formula & space group & case & functional & remark & total spin magnetic moment of the cell [μ_B] & maximum local spin moment [μ_B] \\
\hline
zircon-type LuVO$_4$ & I4$_1$/amd, No. 141 & Ag$_\text{Lu}$ center, 1 in every 6 substituted & PBEsol & doubtful: the moment doesn't fit the electron count, so bands are partly filled on this k-mesh & 1.186 & 0.321 \\
Ti$_4$SnTe$_8$ & R$\bar{3}$m, No. 166 & neutral C$_\text{i}$ center, 26-atom supercell & HSE06 & doubtful & 2 & 0.870 \\
3R-AgInO$_2$ & - & Se$_\text{Ag}$ center, 1 in every 16 substituted & OFR2 & - & 1 & 0.299 \\
Sc$_3$In$_2$Ga$_2$N$_7$ & R3m, No. 160 & Si$_\text{N}$ center (site 3 of 7), with 14.3% silicon & MS0 & doubtful & 0.129 & 0.019 \\
Sn2Ge3SiN8 & Imm2 & Bi substituting for Ge (4-fold site), 1 in 6 & PBEsol & doubtful & 0.240 & 0.045 \\
MgAl2O4 & Cmcm & Mo substituting for Al, 1 in 12 & SCAN+rVV10 & - & 3.001 & 2.422 \\
Ba$_2$OFAt & C2/m, No. 12 & neutral Vac$_\text{Ba}$ center (5-fold site), 30-atom supercell & optB88-vdW & - & 1.987 & 0.444 \\
SbBO$_3$ & - & Ti$_\text{Sb}$ center in a sheet, 1 in every 6 substituted & LDA & - & 1 & 0.999 \\